DFT results

When Ga2In2K (I4/mmm, tetragonal) is calculated with GGA-PBE, the electronic density of states near the Fermi level (within about 0.2 eV) is 0.269 states/eV per atom.
When the (001) surface plane of TiB (titanium monoboride) (Pnma, orthorhombic) (6.8 Å thick film) is calculated with GGA-PBEsol, the electronic density of states near the Fermi level (within about 0.2 eV) is 0.806 states/eV per atom.
We ran r²SCAN on a hcp iridium(10-10) slab (11.8 Å thick film) and found that its electronic density of states near the Fermi level (within about 0.2 eV) is 1.348 states/eV per atom.
We ran rSCAN on a D019 Co3Nb(0001) slab (8.3 Å thick film) and found that its electronic density of states near the Fermi level (within about 0.2 eV) is 1.535 states/eV per atom.